DFT results

delafossite CuCoO2 [R-3m], element: O, hole: whole by HSE06, with a whole hole -> HSE06 O K-edge energy at the first inflection point 531.0 eV, photon energy of the first O K-edge NEXAFS peak at the HSE06 level 531.5 eV, HSE06 absorption cross section at the first O K-edge peak 1.509 Mb, photon energy of the most intense O 1s NEXAFS resonance in HSE06 531.5 eV